DFT results

## Sr4PbS5 [I4/m, #87]
HISS results
computed bandgap energy: 3.24 eV

## NiPd2Zn [Fm-3m, #225], fixed NiAu2Zn cell
HISS results
computed bandgap energy: 0.00 eV